Simulation summary

1. TiGeO3 (I4/m), electrons: HSE06 with spin–orbit coupling thermopower at room temperature for a doping level of 1e+18 cm⁻³ -507 μV K⁻¹, thermopower at room temperature for a doping level of 1e+19 cm⁻³ -311 μV K⁻¹, thermopower at room temperature for a doping level of 1e+20 cm⁻³ -137 μV K⁻¹, thermopower at room temperature for a doping level of 1e+21 cm⁻³ -27 μV K⁻¹
2. Sb2S3 (P-1), holes: HSE06 with spin–orbit coupling thermopower at room temperature for a doping level of 1e+18 cm⁻³ 566 μV K⁻¹, thermopower at room temperature for a doping level of 1e+19 cm⁻³ 368 μV K⁻¹, thermopower at room temperature for a doping level of 1e+20 cm⁻³ 178 μV K⁻¹, thermopower at room temperature for a doping level of 1e+21 cm⁻³ 44 μV K⁻¹
3. monoclinic Mg(ClO3)2·2H2O (#14), p-type conduction: HSE06 with spin–orbit coupling thermopower at room temperature for a doping level of 1e+18 cm⁻³ 672 μV K⁻¹, thermopower at room temperature for a doping level of 1e+19 cm⁻³ 474 μV K⁻¹, thermopower at room temperature for a doping level of 1e+20 cm⁻³ 286 μV K⁻¹, thermopower at room temperature for a doping level of 1e+21 cm⁻³ 144 μV K⁻¹
4. monoclinic ordered Sb2Se1.5S1.5 (#11), p-type conduction: r²SCAN with spin–orbit coupling (remark: The undoped crystal's own electrons and holes change the coefficient by 10 μV/K or more up to 10¹⁸ per cm³ at 900 K, and the second set's often at heavier doping and lower temperature too. Those values hang on the gap, and on giving electrons and holes the same relaxation time. r2SCAN usually makes a gap too narrow. HSE06 gives these bands a gap of 1.47 eV) thermopower at room temperature for a doping level of 1e+18 cm⁻³ 558 μV K⁻¹, thermopower at room temperature for a doping level of 1e+19 cm⁻³ 361 μV K⁻¹, thermopower at room temperature for a doping level of 1e+20 cm⁻³ 178 μV K⁻¹, thermopower at room temperature for a doping level of 1e+21 cm⁻³ 54 μV K⁻¹